Calculated properties

Calculations on a Zn atom (bonded to 5 O; 2.77 Å from the defect) at interstitial H (charge +1; as a hydroxyl; nearest metals Zn at 2.3 Å, Zn at 2.5 Å, Ga at 2.6 Å, Zn at 2.8 Å and Zn at 2.9 Å) in amorphous Ga-Zn oxide (Ga:Zn = 1:2) with r2SCAN (remark: not checked against measurements; a learned potential made the glass; without the cell's charged background, about 0.2 eV higher per unit of positive charge; with the core hole its sign may differ) yield an initial-state Zn 1s binding-energy shift (relative to its element's mean in the defect-free film) of -0.23 eV and an initial-state Zn 1s binding-energy shift (relative to the same atom without the defect) of 0.29 eV. Calculations on a Zn atom (with a share of the trapped electrons; neighbours O at 1.99, 2.00 and 2.19 Å; nearest metal Ga at 2.44 Å; 1.75 Å from the defect) at an O vacancy (charge 0; the missing O was bonded to 1 Ga and 3 Zn; nearest metals Ga at 1.6 Å, Zn at 1.7 Å, Zn at 2.6 Å, Zn at 2.8 Å and Ga at 3.2 Å) in amorphous Ga-Zn oxide (Ga:Zn = 1:5) with r2SCAN (remark: not checked against measurements; a learned potential made the glass; with the core hole its sign may differ) yield an initial-state Zn 1s binding-energy shift (relative to its element's mean in the defect-free film) of 0.62 eV and an initial-state Zn 1s binding-energy shift (relative to the same atom without the defect) of 0.79 eV.